With r²SCAN+rVV10, we obtain for the (001) surface of Na6GaAs3 (P21/c) an ionization potential of 3.13 eV. With r²SCAN+rVV10, we obtain for the (010) surface of CsLuZnSe3 (cesium lutetium zinc selenide) (Cmcm) an ionization potential of 2.78 eV.